Computed values

1. monoclinic ordered Cd<sub>0.6</sub>Zn<sub>0.4</sub>Se<sub>0.2</sub>S<sub>0.2</sub>Te<sub>0.6</sub> (Cm, monoclinic): HSE06 first-shell ⟨d⟩ at the Cd site 2.950 angstrom